Computed values

At the r²SCAN level, ZnTiSb(PO4)3 (R3c) shows a formation enthalpy of -2.28 eV per atom.
At the r2SCAN+U level, 1T-Li2NiO2 shows a ⟨q_Bader⟩(Li) of 0.87 e, a ⟨q_Bader⟩(Ni) of 1.23 e and a ⟨q_Bader⟩(O) of -1.48 e.
At the r²SCAN level, La2PdSi3 (Imm2) shows a mean atomic volume of 21.9 Å³ per atom.
At the r²SCAN level, ZrTiFe4 (P-3m1) shows a nearest-neighbour Fe–Fe distance of 2.43 Å, a shortest Ti–Fe bond length of 2.77 Å and a shortest Zr–Fe bond length of 2.90 Å.
At the r²SCAN level, Ag3InCl6 (P2_1/c) shows a ⟨q_Bader⟩(Ag) of 0.65 e, a ⟨q_Bader⟩(In) of 1.73 e and a ⟨q_Bader⟩(Cl) of -0.61 e.
According to r²SCAN, Ag5In4 (P-1) has a shortest Ag–In bond length of 2.87 Å.
According to r2SCAN+rVV10, FrKSe5 (Cm) has a nearest-neighbour Se–Se distance of 2.37 Å, a shortest K–Se bond length of 3.37 Å and a shortest Fr–Se bond length of 3.56 Å.
According to r²SCAN, Pd3CuZn6 (P2_1/m) has a partial DOS of Pd 4d states at EF per eV and Pd atom of 0.19, a partial DOS of Cu 3d states at EF per eV and Cu atom of 0.088 and a partial DOS of Zn 3d states at EF per eV and Zn atom of 0.007.
At the r²SCAN level, Cr2MnC2 (Cmcm) shows a DOS at EF of 0.56 per eV per atom.
At the r2SCAN+rVV10 level, C18H18CoN4O6 (P-1) shows a density of states effective mass for electrons of 3.2 m0, an effective conduction band density of states (300 K) of 1.4e+20 cm^-3, an energy of the next same-spin conduction band above the lowest conduction band of 0.42 eV, an exchange splitting between the conduction band minima of the two spin channels of 0.15 eV, a hole density-of-states effective mass of 12 m0 and a Nv at 300 K of 1.1e+21 cm^-3.
At the r²SCAN level, Sc2Mn3Si (P6_3/mmc) shows an optical reflectivity R at 450 nm of 49 %, an optical reflectivity R at 550 nm of 50 %, an optical reflectivity R at 633 nm of 53 % and an optical reflectivity R at 650 nm of 54 %.
At the r2SCAN+rVV10 level, Ba2InSbTe5 (Cmc21) shows an energy offset between the first and second valence bands of 0.47 eV.
According to r²SCAN, TaNb2Ir (Ama2) has an average Bader volume per Ta atom of 15.3 Å3, an average Bader volume per Nb atom of 14.6 Å3 and an average Bader volume per Ir atom of 23.6 Å3.
At the r²SCAN level, LaCu9Al2 (I4_1/amd) shows a lanthanum electric field gradient (Vzz) of 1.01 ×10²¹ V/m², an EFG asymmetry (La) of 0.00, a magnitude of the La quadrupole coupling constant of 5.05 MHz, a highest La NQR frequency of 1.08 MHz, an aluminum electric field gradient (Vzz) of 1.35 ×10²¹ V/m² and an EFG asymmetry (Al) of 0.86.
According to r2SCAN+U+rVV10, TlVSbI6 (P312) has a ΔE_hull of 48 meV per atom, a D_calc of 5.17 g/cc and a formation energy per atom including spin-orbit coupling of -0.508 eV per atom.
At the r2SCAN+rVV10 level, CsPuS2 (R-3m) shows a formation enthalpy of -1.96 eV per atom.
According to r2SCAN+rVV10, KLaS4 (P4/nbm) has a formation enthalpy of -1.49 eV per atom.
At the r²SCAN level, TiV2Sn (Ama2) shows a magnetization M of 0.00 μB per atom.
At the r2SCAN+rVV10 level, ordered SnI1.5Br0.5 (P-3m1) shows a magnitude of the Br quadrupole coupling constant of 22.5 MHz and a highest Br NQR frequency of 11.3 MHz.
At the r2SCAN+rVV10 level, ordered RbI0.5Br0.5 (R-3m) shows a density of states effective mass for electrons of 0.36 m0, an effective conduction band density of states (300 K) of 5.5e+18 cm^-3, a ΔE to next CB of 1.84 eV, an effective mass of holes of 3.6 m0, a hole density-of-states effective mass of 5.7 m0 and a Nv at 300 K of 3.4e+20 cm^-3.
At the r²SCAN level, Zn2GaAl4 (R-3m) shows a shear modulus of 27.8 GPa, a tensile modulus of 75.2 GPa, a Poisson's ratio of 0.35, a D_calc of 4.66 g/cc, a bulk modulus (K) of 85.9 GPa and a universal anisotropy of 0.31.
At the r2SCAN+rVV10 level, SrIn4Se7 (Pmn21) shows a shortest In–Se bond length of 2.55 Å and a shortest Sr–Se bond length of 3.14 Å.
At the r2SCAN+rVV10 shifted to the HSE06 gap level, K2NaH2IO6·4H2O (P-1) shows a static index of refraction (electronic only) of 1.59, a high-frequency dielectric constant of 2.53, a refractive index n (λ = 589 nm) of 1.61, a birefringence in the long-wavelength limit of 0.030, a Δn at 589 nm of 0.031 and a reciprocal dispersive power of 55.
According to r²SCAN, Zr3PtC (Cmcm) has a mean atomic volume of 17.7 Å³ per atom.